Simulation summary

Task: estimate the HSE06 with spin-orbit coupling result for Al2SbAs [P-4m2].
Answer: excess of the least direct gap over the band gap by HSE06 with spin-orbit coupling 0.00 eV and narrowing of HSE06's band gap by spin-orbit coupling 0.19 eV

Task: estimate the HSE06 with spin-orbit coupling result for orthorhombic As3Rb2 [Fmmm].
Answer: excess of the least direct gap over the band gap by HSE06 with spin-orbit coupling 0.00 eV and narrowing of HSE06's band gap by spin-orbit coupling 0.01 eV

Q: What does HSE06 with spin-orbit coupling give for orthorhombic PSb [Cmc21]?
A: The excess of the least direct gap over the band gap by HSE06 with spin-orbit coupling is 0.16 eV and the narrowing of HSE06's band gap by spin-orbit coupling is 0.00 eV.

Q: What does HSE06 with spin-orbit coupling give for orthorhombic GeSe [Cmc21]?
A: The excess of the least direct gap over the band gap by HSE06 with spin-orbit coupling is 0.00 eV and the narrowing of HSE06's band gap by spin-orbit coupling is 0.02 eV.

Task: estimate the HSE06 with spin-orbit coupling result for trigonal AsSbSeTe2 [P3m1].
Answer: excess of the least direct gap over the band gap by HSE06 with spin-orbit coupling 0.00 eV and narrowing of HSE06's band gap by spin-orbit coupling 0.32 eV

Task: estimate the HSE06 with spin-orbit coupling result for orthorhombic MgSeTe [Pmn21].
Answer: excess of the least direct gap over the band gap by HSE06 with spin-orbit coupling 0.00 eV and narrowing of HSE06's band gap by spin-orbit coupling 0.12 eV

Task: estimate the HSE06 with spin-orbit coupling result for TlAsSe2 [Cc].
Answer: excess of the least direct gap over the band gap by HSE06 with spin-orbit coupling 0.02 eV and narrowing of HSE06's band gap by spin-orbit coupling 0.05 eV

Task: estimate the HSE06 with spin-orbit coupling result for orthorhombic GaHgInTe4 [P212121].
Answer: excess of the least direct gap over the band gap by HSE06 with spin-orbit coupling 0.00 eV and narrowing of HSE06's band gap by spin-orbit coupling 0.29 eV

Task: estimate the HSE06 with spin-orbit coupling result for tetragonal AuI [P4/nmm].
Answer: excess of the least direct gap over the band gap by HSE06 with spin-orbit coupling 0.00 eV and narrowing of HSE06's band gap by spin-orbit coupling 0.30 eV

Task: estimate the HSE06 with spin-orbit coupling result for rhombohedral CaO5Tl8 [R-3m].
Answer: excess of the least direct gap over the band gap by HSE06 with spin-orbit coupling 0.00 eV and narrowing of HSE06's band gap by spin-orbit coupling 0.10 eV

Task: estimate the HSE06 with spin-orbit coupling result for GeTe [P63mc].
Answer: excess of the least direct gap over the band gap by HSE06 with spin-orbit coupling 0.62 eV and narrowing of HSE06's band gap by spin-orbit coupling 0.18 eV

Task: estimate the HSE06 with spin-orbit coupling result for monoclinic Se2Te [C2].
Answer: excess of the least direct gap over the band gap by HSE06 with spin-orbit coupling 0.07 eV and narrowing of HSE06's band gap by spin-orbit coupling 0.06 eV

Q: What does HSE06 with spin-orbit coupling give for orthorhombic PtSeSn [Pbca]?
A: The excess of the least direct gap over the band gap by HSE06 with spin-orbit coupling is 0.11 eV and the narrowing of HSE06's band gap by spin-orbit coupling is -0.06 eV.

Q: What does HSE06 with spin-orbit coupling give for tetragonal AgCdCuSiTe4 [I-4]?
A: The excess of the least direct gap over the band gap by HSE06 with spin-orbit coupling is 0.00 eV and the narrowing of HSE06's band gap by spin-orbit coupling is 0.23 eV.

Task: estimate the HSE06 with spin-orbit coupling result for orthorhombic AuSbSe [Pca21].
Answer: excess of the least direct gap over the band gap by HSE06 with spin-orbit coupling 0.20 eV and narrowing of HSE06's band gap by spin-orbit coupling 0.04 eV